{"formula": "Nb2.25Hf0.75Si2", "sg": "P4/mbm", "case": "random-alloy phase", "xc": "DFT (r2SCAN)", "V/N [A^3/atom]": 16.3}
{"formula": "VAl10", "sg": "Fd-3m", "case": "(100) surface, ending in half a plane of Al over 2 Al", "xc": "DFT (r2SCAN)", "surface energy [J m-2]": 1.28}
{"formula": "Ba2Y0.5Tm0.5RuO6", "sg": "Fm-3m", "case": "random-alloy phase", "xc": "DFT (r2SCAN)", "mean absolute local spin moment on Ru (atomic spheres, 4f moments excluded) [μ_B]": 1.56, "mean absolute local spin moment on O (atomic spheres, 4f moments excluded) [μ_B]": 0.11}
{"formula": "BaGa2Ge2O8", "sg": "P21/c", "case": "Al on Ge's site, site 4e at 0.06 0.08 0.74", "xc": "r2SCAN with HSE06 band edges", "remark": "further charges may be stable", "number of unpaired electrons in the 0 charge state": 1, "number of unpaired electrons in the -1 charge state": 0.00}
{"formula": "(101) orthorhombic Ag2ZnFeF7 surface", "sg": "Imma", "case": "2 F termination above F, from the bulk band edges", "xc": "r2SCAN+U", "electron affinity χ [eV]": 4.95}
{"formula": "Ag8GeS6", "sg": "Pna21", "case": "S vacancy, site 4a at 0.12 0.27 -0.01, in the growth that favours it most", "xc": "r2SCAN with HSE06 band edges", "remark": "further charges may be stable", "formation energy with the Fermi level at midgap [eV]": 0.53}
{"formula": "zinc-blende SiGe", "case": "phosphorus on the germanium site adjacent to a vacancy on the germanium sublattice, ordered alloy phase", "xc": "hybrid DFT (HSE06)", "remark": "P_Ge–v_Ge(+1) can rearrange into a lower defect; P_Ge–v_Ge can rearrange into a lower defect", "total magnetic moment in charge state +1 [μ_B]": 0}
{"formula": "2H delafossite YCuO2", "case": "magnesium on the copper site, at the defect's most favorable μ limit", "xc": "r2SCAN with HSE06 band edges", "formation energy with the Fermi level at midgap [eV]": 2.92}